The (010) surface plane of sinoite (N₂OSi₂) (film 11.0 angstroms in thickness) was studied in HSE06 hybrid DFT, where its ionisation energy equals 7.52 eV. the AgCuIn₄(100) surface (I422) (film 10.2 angstroms in thickness) was studied in SevenNet-0 (machine-learned potential), where its surface energy equals 0.39 J m-2. Within DFT-LDA, an O substitutional on N (ON) (site 2 of 2) in Hf₂N₃Ti (C2/m) (site fraction 1/15) (remark: doubtful: it includes the strain energy of another functional's geometry) is found to have a ΔE_sub of -0.94 eV. alpha-quartz O₂Si (P3₂21) was studied in DFT-LDA, where its calculated energy band gap equals 5.85 eV. In experiments on it, the band gap is 9.0 eV (quartz, approximate). A neutral Sb vacancy (site 1 of 3) in BiSb3Se3Te3 (Cm) (30-atom cell) was studied in PBE+D3(BJ), where its mean radial displacement of the defect's first coordination shell (positive outward) equals 0.102 Å and its maximum host-atom displacement equals 0.258 Å. the As₅Ga₄In(100) surface (Imm2) (film 6.2 angstroms in thickness) was studied in DFT-LDA, where its electron affinity equals 4.83 eV. the Si(111) surface (9.4-Å-thick slab passivated with hydrogen) was studied in SCAN, where its ionisation energy equals 5.04 eV. A free-standing 2D crystal of HfSe₄W (Cm) (2 layers thick) was studied in optB88-vdW, where its cleavage energy equals 0.42 J m-2.